Simulation summary

According to r²SCAN, Nb6AlGa in Amm2 has a ρ of 7.855 g/cm^3, an average nearest-neighbor distance of 2.775 Å, a lattice parameter along the a axis of 4.697 Å, a unit-cell edge length b of 6.171 Å, a unit-cell parameter c of 9.543 Å and a mean bond length between the Nb site and its 14 nearest neighbours of 3.017 Å.

At the r²SCAN level, TiSTe in #24 shows a ρ of 3.591 g/cm^3, an average nearest-neighbor distance of 2.389 Å, a lattice parameter along the a axis of 5.860 Å, a unit-cell edge length b of 6.121 Å, a unit-cell parameter c of 10.70 Å and a mean bond length between the Ti site and its 2 nearest neighbours of 2.275 Å.